Within r²SCAN, Sc3MgPt2 (P4/mmm) is found to have a reflectance at 450 nm of 37 %, a reflectance at 550 nm of 50 %, a reflectance at 633 nm of 55 % and a reflectance at 650 nm of 56 %. Within r²SCAN, SrInGe (Pnma) is found to have a reflectance at 450 nm of 53 %, a reflectance at 550 nm of 52 %, a reflectance at 633 nm of 51 % and a reflectance at 650 nm of 51 %. Zr2ZnIn (P4/mmm) was studied in r²SCAN, where its reflectance at 450 nm equals 48 %, its reflectance at 550 nm equals 47 %, its reflectance at 633 nm equals 45 % and its reflectance at 650 nm equals 46 %. Within r²SCAN, Sc3Cu2Ga2 (Immm) is found to have a reflectance at 450 nm of 39 %, a reflectance at 550 nm of 51 %, a reflectance at 633 nm of 57 % and a reflectance at 650 nm of 58 %. HfNiP (P-6m2) was studied in r²SCAN, where its reflectance at 450 nm equals 43 %, its reflectance at 550 nm equals 39 %, its reflectance at 633 nm equals 42 % and its reflectance at 650 nm equals 45 %. Within r²SCAN, Sr2AgZn4Sn3 (P-4m2) is found to have a reflectance at 450 nm of 55 %, a reflectance at 550 nm of 55 %, a reflectance at 633 nm of 52 % and a reflectance at 650 nm of 51 %. Within r²SCAN, TbCu4Au (F-43m) is found to have a reflectance at 450 nm of 54 %, a reflectance at 550 nm of 52 %, a reflectance at 633 nm of 39 % and a reflectance at 650 nm of 39 %. Y4Ge2N (I4/mmm) was studied in r²SCAN, where its reflectance at 450 nm equals 34 %, its reflectance at 550 nm equals 45 %, its reflectance at 633 nm equals 42 % and its reflectance at 650 nm equals 42 %.